* L12 TiPd$_3$, ε$_{biax}$ = -3% in the (111) plane: AM05 computed VBM–CBM gap 0.00 eV
* C20H16Br2 in P-1, -0.75% biaxial strain in the (001) plane: HSE06+D3 largest C–ligand distance in the first coordination shell 1.485 Å, lattice strain perpendicular to the (001) planes 0.117 %